Calculated properties

rhombohedral RuPdSi4 in R-3m | HSE06 | DOS within ~0.4 eV of EF: 0.316 states/eV per atom
Ti4AuIn3 in P4/mmm, (110) surface, 10.4 Å film | PBEsol | work function φ: 4.2 eV
tetragonal Hf2Pd3Ag in P4mm, neutral interstitial C atom (C_i), 24-atom simulation cell, with respect to the elemental phases | r2SCAN | formation energy: 1.2 eV
monoclinic Cd3Zn2S5(100) surface in C2, film thickness 4.5 Å | PBEsol | IP: 6.1 eV
PbSn5Se6 in C2/m, neutral Ar interstitial, 36-atom cell | r2SCAN (remark: doubtful: the cells may differ in a second way, such as a distortion that only some of them made, so their differences needn't come from the stated change) | maximum host-atom displacement: 2.763 Å
monoclinic Mg2ZnTe3 in Cc, substitutional I impurity at the Te site (I_Te) (site 2 of 3), 16.7% I-doped | PBEsol | lattice parameter a: 7.722 Å | b lattice parameter: 13.45 Å | c lattice constant: 7.891 Å | average bond length at the dopant site (4 nearest neighbors): 3.174 Å | volume change per atom: 1.719 %
InPbClI2, sheet | sX-LDA | electron affinity: 3.5 eV
A15 Ta3Au in Pm-3n, substitutional Y impurity at the Ta site (Y_Ta), sublattice concentration 1/24 | r2SCAN | DOS within ~0.4 eV of EF: 0.995 states/eV per atom
tetragonal Mg2SeTe(110) surface in I-42d, film thickness 17.5 Å | PBEsol | calculated energy band gap: 2.4 eV
tetragonal WMoSi2 in P4mm, substitutional Ta impurity at the Mo site (Ta_Mo), sublattice concentration 1/8 | LDA (remark: doubtful: it includes the strain energy of another functional's geometry) | ΔE_sub: 0.1 eV
orthorhombic BaIrP in Cmce | PET-OMat-S (machine-learned potential) | mean atomic volume: 25 A^3/atom
Hf5CN4 in C2/m, (100) surface, 9.2 Å film | HSE06 | DOS within ~0.2 eV of EF: 0.220 states/eV per atom
triclinic AuCuSn2 in P-1, substitutional Sb impurity at the Sn site (Sb_Sn) (site 3 of 3), sublattice concentration 1/12 | PBEsol | DOS within ~0.4 eV of EF: 0.371 states/eV per atom
orthorhombic La3YBi2Sb2 in Cmmm | r2SCAN | mean atomic volume: 35 A^3/atom
CsRhSe2 in P-3m1, (11-20) surface, 11.6 Å film | r2SCAN | average nearest-neighbour interatomic distance: 2.706 Å | distance between the top and bottom atomic planes of the slab: 11.57 Å | minimum interatomic distance: 2.363 Å
tetragonal BaMgIn3 in I-4m2 | r2SCAN | B0: 40 GPa